DFT-r2SCAN gives OsBaH9 (P63/mmc) a mean atomic volume of 10.0 Å³/atom.
DFT-r2SCAN predicts that Sc3La2Si4 (P21/c) has a principal EFG component Vzz at the La site of 10.3 ×10²¹ V/m², an EFG asymmetry parameter η at the La site of 0.55, a La NQCC (absolute value) of 51.2 MHz and a highest nuclear quadrupole resonance frequency of lanthanum of 10.6 MHz.
DFT-r2SCAN gives PtCu3Au2 (Cmmm) a mean atomic volume of 14.1 Å³/atom.
DFT-r2SCAN gives SnRu6Zr5 (Immm) a reflection dip wavelength λ_dip of 510 nm and a reflectivity at the dip wavelength of 49 %.
DFT-r2SCAN gives AlSiP3 (Pnma) a bulk modulus divided by modulus of rigidity of 1.34, a longitudinal sound velocity vL of 8.13 km s⁻¹, a transverse sound velocity of 4.97 km s⁻¹, a Debye sound velocity vD of 5.49 km s⁻¹, a Debye temp. of 626 K and a minimum lattice contribution to the thermal conductivity of 1.5 W/(m·K).
In the lab, Si (Fd-3m) shows a band gap of 1.1 eV (bulk). DFT-HSE06 gives type-V clathrate silicon (P63/mmc) a calculated VBM–CBM gap of 1.98 eV.
r2SCAN+U gives Np3U2O10 (P-1) a magnitude of the spin contribution to the uranium magnetic moment in the presence of SOC of 1.57 μ_B, a magnitude of the spin contribution to the neptunium magnetic moment in the presence of SOC of 2.55 μ_B and a spin contribution to the total magnetic moment with SOC of 12.41 μB per formula unit.
DFT-HSE06 predicts that BiCm3Sn4O14 (R-3m) has a calculated VBM–CBM gap of 3.84 eV.
DFT-r2SCAN gives Al4MnY (Pmma) a formation energy per atom of -0.36 eV/atom.
DFT-r2SCAN gives Ga2ZnIr2NiZr3 (Amm2) a Re εr at 633 nm wavelength of 5.5 and an imaginary part of the dielectric constant at a wavelength of 633 nm of 25.
r2SCAN+rVV10 predicts that C12H14N2O6P2Zn (P-1) has an electron effective mass parallel to the layers of 7.4 mₑ, a m*_DOS (electrons) of 11 mₑ, an effective density of states in the conduction band at room temperature of 9.8e+20 cm^-3, an energy of the next conduction band above the lowest one of 0.05 eV, a hole effective mass mp* of 5.5 mₑ and an effective mass of holes within the layers of 3.8 mₑ.
DFT-r2SCAN gives AlPtSc2 (Pmm2) a mean atomic volume of 18.5 Å³/atom.
DFT-r2SCAN gives NaLaSe2O8 (P-1) a distance to the convex hull of 6 meV/atom, an atomisation energy per atom of 4.42 eV/atom and a mass per unit volume of 4.25 g/cm3.
DFT-r2SCAN gives PtPdLaSr (Amm2) a 5d-projected electron count per Pt site in the occupied bands of 9.1 and a normalized first moment of the occupied Pt 5d projected density of states about EF of -3.27 eV.
DFT-r2SCAN predicts that Zn5Y6Si (Cmmm) has a mean Bader charge on yttrium atoms of 1.48 e, a mean Bader charge on zinc atoms of -1.37 e and a mean Bader charge on silicon atoms of -2.05 e.
r2SCAN+rVV10 gives K3NbBr2Cl6 (C2/m) an average atomic basin volume of potassium from Bader analysis of 22.6 Å3, an average atomic basin volume of niobium from Bader analysis of 10.7 Å3, an average atomic basin volume of bromine from Bader analysis of 50.3 Å3 and an average atomic basin volume of chlorine from Bader analysis of 30.9 Å3.